Calculated properties

When an orthorhombic (Pca2_1) Hf0.5Zr0.5O2(001) ferroelectric capacitor with Mo(110) electrodes at zero bias (8 cation planes thick, ordered alloy, bcc Mo strained to fit the film, abrupt single-domain model, polarization counted from cubic fluorite, with 1 O added for each outermost cation at its top interface, polarized toward the top interface) is calculated with RPBE on r²SCAN+rVV10 geometries (remark: not checked against measurements), the electric field in the film perpendicular to the interfaces (positive in the polarisation direction) is 0.1 MV/cm.

When an In atom (neighbours O at 2.15, 2.17, 2.22 and 2.43 Å; H at 1.73 Å; nearest metal Ga at 3.17 Å; 1.73 Å from the defect) at an O vacancy holding two H (charge 0; as two H on metals; the missing O was bonded to 3 In and 1 Ga; nearest metals Ga at 1.8 Å, In at 2.3 Å, In at 2.4 Å, In at 2.5 Å and In at 3.6 Å) in a-In–Ga–Zn–O with cation ratio In:Ga:Zn = 10:1:1 is calculated with HSE06 on r²SCAN geometries (remark: such values missed their lab check, which had only other elements; a learned potential made the glass; includes a lasting rearrangement of the glass), the ¹¹⁵In quadrupolar coupling constant C_Q is -410 MHz and the EFG asymmetry parameter η is 0.84.